{"compound": "HfO2(-111) (monoclinic, fluorinated, F coverage 18.3 nm⁻²)", "system": "surface O atom (bonded to 3 Hf; 3.2 Å below the adsorbate-free surface's top heavy atom; one of 2 alike) beside intact adsorbed Hf(NEtMe)4, coverage 0.76 per nm²", "method": "r2SCAN on r2SCAN+rVV10 geometries", "remark": "the surface is metastable, as it has a lower form; a bond of the surface opens", "ground-state QTAIM charge of O [e]": -1.27, "Bader charge of O with the core hole (hole charge included) [e]": -0.77}
{"compound": "baddeleyite (O2Zr)", "system": "Nb_Zr–La_Zr complex, charge 0, atom: O with 1 Nb at 1.88 Å, 1 Zr at 2.20 Å and 1 La at 2.32 Å, 1.9 Å from the defect", "method": "r2SCAN meta-GGA", "O Bader charge q (ground state) [e]": -1.19, "defect-induced change in the Bader charge on oxygen [e]": 0.11}
{"compound": "C-type O3Sc2", "system": "V_O–Mg_Sc complex, charge -1, on the Sc site with 6 O at 2.12 Å", "method": "r2SCAN meta-GGA", "remark": "leaves out electrons in basins with no nucleus", "average Bader charge of 2 O atoms 2.2 Å from the defect center [e]": -1.44, "average Bader charge of 2 O atoms 2.5 Å from the defect center [e]": -1.42, "Bader charge of one Sc atom 2.5 Å from the defect center (lower value of the 2 types at that distance) [e]": 1.70, "Bader charge on a single Sc atom at 2.5 Å from the defect centre, the higher of 2 distinct values there [e]": 1.82, "Sc Bader charge (one atom, 2.8 Å from the defect center) [e]": 1.76, "average Bader charge of 2 O atoms 3.2 Å from the defect center [e]": -1.40}
{"compound": "bixbyite In2O3", "space_group": "Ia-3", "system": "O_i–Mo_In complex, charge +1, on the In site with 6 O at 2.13 to 2.23 Å", "method": "r2SCAN meta-GGA", "O Bader charge (one atom, 0.9 Å from the defect center) [e]": -1.01, "O Bader charge (one atom, 1.9 Å from the defect center) [e]": -1.10, "O Bader charge (one atom, 2.0 Å from the defect center) [e]": -1.20, "O Bader charge (one atom, 2.1 Å from the defect center) [e]": -1.19, "O Bader charge (one atom, 2.4 Å from the defect center) [e]": -1.25, "O Bader charge (one atom, 2.8 Å from the defect center) [e]": -1.23}
{"compound": "α-Al2O3", "space_group": "R-3c", "system": "Ca on Al's site next to a vacancy of Al, charge -2", "method": "r2SCAN meta-GGA", "average Bader charge of 2 O atoms 2.7 Å from the defect center [e]": -1.65, "O Bader charge (one atom, 2.8 Å from the defect center) [e]": -0.87, "Bader charge of one O atom 3.2 Å from the defect center (lower value of the 2 types at that distance) [e]": -1.64, "Bader charge on a single O atom at 3.2 Å from the defect centre, the higher of 2 distinct values there [e]": -0.86, "O Bader charge (one atom, 4.0 Å from the defect center) [e]": -1.63, "O Bader charge (one atom, 4.1 Å from the defect center) [e]": -1.64}